Computed values

r2SCAN run on K4Er(P3O9)2Cl·3H2O (space group P63/m, #176) finished: electron effective mass = 0.55 m_e
r2SCAN run on AuAlO2 (space group R-3m, #166) finished: electron effective mass = 0.59 m_e